| Formula | Symmetry | Case | Functional | Remark | Result |
|---|---|---|---|---|---|
| In-Ga-Zn oxide (amorphous, 1:1:4 metal atomic ratio) | - | O atom (neighbours Zn at 1.86 Å (which has 2 O), Zn at 1.94 Å (4 O), In at 2.06 Å (5 O); 3.39 Å from the defect) at an O vacancy holding one H (charge -1; as H on metal; the missing O was bonded to 1 In and 3 Zn; nearest metals Zn at 1.7 Å, Zn at 1.9 Å, Zn at 2.0 Å, In at 2.4 Å and Zn at 3.6 Å) | LAK on r2SCAN geometries | such values missed their lab check; a learned potential made the glass; it may ionize in a larger cell; metals trap two of the electrons, and in HSE06 such forms are almost never as stable as charge +1; includes a lasting rearrangement of the glass | ¹⁷O quadrupolar coupling constant C_Q 3.92 MHz; quadrupolar asymmetry 0.76 |
| intact Si–O bond close to the interface of SiO2 on Si0.5Ge0.5(001) strained to the Si lattice | - | 0.6 Å into the Si0.5Ge0.5 from interface 1, total charge 0, reaction: Si-O + HF → Si-F + H-O | r2SCAN+rVV10 + transition-state theory with a kT/h prefactor | one path at one site in one model; not checked against measurements | log10(k_forward [s⁻¹]), ZPE included, at 125 °C 0.5; log10(k_forward [s⁻¹]), ZPE included, at 400 °C 5.8; decadic logarithm of the ZPVE-corrected rate constant of the reverse reaction in s⁻¹ at 125 °C 8.5; decadic logarithm of the ZPVE-corrected rate constant of the reverse reaction in s⁻¹ at 400 °C 10.5 |
| Si•(O₂Si) dangling bond near the Si(111)/SiO2 boundary | - | 1.4 Å into the amorphous SiO2 from interface 1, total charge 0, reaction: Si• + H2O → Si-OH + H | HSE06 hybrid DFT | one path at one site in one model; the bonds that change differ from those named; the released atom ends up bonded, not free; an end point may not be fully relaxed; the path dips below its end; only one step of a longer route, starting from an intermediate; not checked against measurements | EFS relative to neutral DB + H2O(g) -0.93 eV |
| H transfer to the surface (Si3H8* → SiH3SiHSiH3* + H*) on the Si-terminated NbSi2(10-12) slab with a preadsorbed Br layer of 6.5 atoms nm⁻² | - | surface cell area 1.53 nm² | RPBE//rev-vdW-DF2 | the surface itself rearranges; the layer rearranges into a higher form than its reference, and a lower one may exist; an adsorbed state may be short-lived; the barrier may be far too high, as the top wasn't joined to the reactant; getting through the layer probably has a higher barrier; no saddle, as the path falls straight to the products | highest energy on the proposed pathway, referenced to products adsorbed on separate slabs 1.06 eV |
| Si0.5Ge0.5(100)-2×1 with one Cl saturating the dangling bond of each dimer atom | - | etch step (*Si)GeCl3 → *SiCl + GeCl2(g) (GeCl2 leaving; once the site has reacted with 2 HCl), Ge site with initial bond lengths Ge–Cl 2.15, 2.15, 2.15 Å and Ge–Si 2.43 Å, 2.15 and 2.43 Å bonds cleaved, 1.22 nm² cell | transition-state theory on HSE06-D3(BJ)//r2SCAN+rVV10 with a ωB97M-V cluster correction | r2SCAN+rVV10 missed its lab check on barriers; includes the strain of a crowded layer; one random arrangement of the alloy | common logarithm of the barrier-crossing rate coefficient in s⁻¹ at 25 °C -4.0; common logarithm of the barrier-crossing rate coefficient in s⁻¹ at 250 °C 3.2; common logarithm of the barrier-crossing rate coefficient in s⁻¹ at 600 °C 7.1 |
| wurtzite GaN | P63mc | Al on Ga's site next to interstitial N, charge 0, C1 symmetry, local vibrational mode: the highest of 6, mainly a stretch of N-N | r2SCAN meta-GGA | - | harmonic ¹⁴N → ¹⁵N isotope shift for the defect N atom -22.8 cm^-1; change in harmonic vibrational wavenumber when one ¹⁴N lying 1.37 Å from the defect's nitrogen is replaced by ¹⁵N -18.2 cm^-1 |
| the reaction Si2H6* → 2 SiH3* on Ni-terminated δ-Ni2Si(100) (axes b < a < c) precovered with 5.7 Cl per nm² | - | 1.05 nm² cell | rev-vdW-DF2 | this method missed its lab check on clean surfaces' barriers; a lower path, on which other bonds change too, may exist; the clean surface was searched harder than the layer | TS energy shift, covered minus clean surface, gas-referenced 1.70 eV |
| reactant complex of the gas-phase ligand exchange Ru(CH3)Cp(CO)2 + Al(CH3)3 → Ru(CH3)2(CO)2 + Al(CH3)2Cp | - | multiplicity = 1 | ωB97X-D3(BJ) | - | entropy with respect to the infinitely separated reactants (298 K, 1 bar) -185.2 J/(mol K); net charge of the first reactant fragment from Hirshfeld population analysis 0.31 e |
| reaction Al(CH3)3* → Al(CH3)2* + CH3* on Al-terminated γ-TiAl(110) precovered with 17.5 Al per nm² | - | surface cell area 1.37 nm² | harmonic transition-state theory on RPBE//rev-vdW-DF2 | an adsorbed state may be short-lived | decadic logarithm of the forward rate coefficient in s⁻¹ at 200 °C 12.8; decadic logarithm of the forward rate coefficient in s⁻¹ at 300 °C 12.8; decadic logarithm of the forward rate coefficient in s⁻¹ at 400 °C 12.8; log10 kb (s⁻¹ per site, unit coverages) at 300 °C 9.2 |
| surface-hydroxylated (0001) α-Al2O3 (areal density of bridging OH = 15.3 nm⁻²) | - | N atom (in a molecule with no bond to the surface; bonded to 2 C and Si; one of 2 alike) of intact adsorbed SiH2(NEt2)2, θ = 0.73 nm⁻² | r2SCAN ΔSCF on r2SCAN+rVV10 geometries | not checked against measurements | core-level N 1s binding-energy shift relative to N bonded to 2 C and Si in gaseous SiH2(NEt2)2 -0.86 eV; initial-state part of the N 1s shift (relative to N bonded to 2 C and Si in gaseous SiH2(NEt2)2) -0.17 eV; final-state (screening) part of the N 1s shift (relative to N bonded to 2 C and Si in gaseous SiH2(NEt2)2) -0.69 eV |
| saddle point of the gas-phase RhCl3 + (CH3)2NNH2 → Rh(CH3N(CH3)NH)Cl2 + HCl protolysis step | - | singlet pathway | ωB97X-D3(BJ) | - | absolute value of the imaginary frequency 695 cm^-1; net charge of the first reactant fragment from Hirshfeld population analysis -0.39 e |
| Pt | Fm-3m | In solute substituting for Pt at the edge dislocation with Burgers vector 1/2⟨110⟩, slip vector 1/2⟨110⟩ on (111), line sense along ⟨112⟩, one defect per 9.6 Å of dislocation length | GGA-PBEsol | - | distance between In and its closest neighboring atom in the bulk 2.78 Å; Löwdin atomic charge on In (bulk) -0.67 e |
| Ti-for-Ni substitution at the Σ7 (321)[-111] STGB of CsCl-type NiAl | - | one impurity atom per 0.92 nm² | GGA-PBEsol | not checked against measurements | impurity segregation energy at the most favourable site with respect to a substitutional lattice site in bulk NiAl (negative = exothermic) -1.13 eV |
| Al(CH3O)(CH3)Cl + CH3OH → Al(CH3O)2Cl + CH4 protolysis transition state in the gas phase | - | singlet pathway | ωB97X-D3(BJ) | - | d(H–C) of the forming bond 1.45 Å; Mayer bond order (MBO) of the H–C bond being formed 0.40 |
| glassy GeS2 | - | reaction Ge-S + NH3 → Ge-NH2 + H-S of one molecule with one Ge-S bond, local geometry of one site selected for a low transition state: Ge–S 2.15 Å, Ge–S–Ge 105°, 3 S nearest neighbours at the attacked Ge, 2 Ge at the leaving S | transition-state theory on r2SCAN+rVV10 | not checked against measurements; a learned potential made the glass; may be several orders of magnitude too high; the highest of 2 saddles; no tunnelling or back reaction | lg k at 25 °C (rate constant k in s⁻¹, reactant molecule already beside the bond) -12.8; log10 of the number of reactions per bond per second at 25 °C when equilibrated with the gas at 1 bar -12.8 |
| NH-precovered Ru(10-15) (8.9 NH per nm²) with adsorbed RuO4 | - | surface cell area 1.35 nm² | r2SCAN+rVV10//rev-vdW-DF2 | the same calculation in rev-vdW-DF2 missed its lab check on clean surfaces; the layer rearranges into a higher form than its reference, and a lower one may exist; it may split as it lands | ΔE_ads relative to the clean surface (positive = weaker adsorption) 2.18 eV |
| non-crystalline Ga2O3 | - | Ga atom (bonded to 5 O at 1.88 to 2.02 Å), pristine structure from quench run 5 | LAK on r2SCAN geometries | such values missed their lab check; a learned potential made the glass | C_Q(⁷¹Ga) 9.9 MHz |
| scission of surface-bound RhCl(CO)2 into surface-bound RhCl(CO) and CO on Rh(211) predosed with Al to 5.6 atoms/nm² | - | surface cell area 1.07 nm² | RPBE//rev-vdW-DF2 | - | saddle-point energy with respect to the gaseous reactant -2.57 eV; TS energy shift, covered minus clean surface, gas-referenced 0.05 eV |
| N1 Ta2 | P-31m | Bi replacing N, lowest-energy inequivalent site | r2SCAN meta-GGA | not checked against measurements | solution energy of Bi relative to bulk Bi and N2 12.25 eV |
| wurtzite AlN(0001) thin film sandwiched between IrAl(110) electrodes under short-circuit conditions | - | 8 cation planes thick, CsCl-type IrAl strained to fit the film, abrupt single-domain model, polarized from bottom to top, with one N vacancy in the outermost layer at the top interface, one per 83 Å², neutral cell | PBEsol with a finer k-mesh on r2SCAN+rVV10 geometries | not checked against measurements; the electrode is strained by up to 5.8% | uncorrected E_vac relative to N2 at 0 K 2.95 eV |
| ordered Ga0.875Al0.125As | F-43m | Sb replacing As, ordered-alloy host, Wyckoff position 16e, coordinated by 4 Ga atoms (mean bond length 2.46 Å), elemental reservoirs | HSE06 hybrid DFT | not checked against measurements | formation energy with the Fermi level at midgap 0.68 eV; most stable charge state with the Fermi level at midgap 0.00 e; defect formation energy of the 0 charge state for EF at the valence band edge 0.68 eV |
| aqueous etch step in which OH⁻ breaks the Si-O bond of the Si(CH2Cl)(CH3)2-OSiH3 cluster (a model for a silylated oxide or low-k layer) | - | 3 additional explicit water molecules, 1 M etchant, associative mechanism | r2SCAN-D4/SMD//B3LYP-D4 | this method missed its lab check; the change with temperature is unreliable | log10 k (Eyring, per bond, k in s⁻¹, 80 °C, 1 M etchant) 1.9 |
| amino-functionalized (001) facet of monoclinic-phase HfO2, carrying 3.8 NH2 bridges and 3.8 OH bridges per nm² | - | C atom (bonded to 3 H and O) of intact adsorbed MeOH, θ = 0.95 nm⁻² | HSE06 ΔSCF on r2SCAN+rVV10 geometries | not checked against measurements; the surface is metastable, as it has a lower form | C 1s binding energy shift relative to C bonded to 3 H and O in gas-phase methanol -0.65 eV |
| the reaction Al(N(CH3)2)Cl* → AlCl* + N(CH3)2* on Al/Cu-terminated θ-CuAl2(101) | - | - | rev-vdW-DF2 | this method missed its lab check | activation barrier relative to the adsorbed reactant 0.71 eV |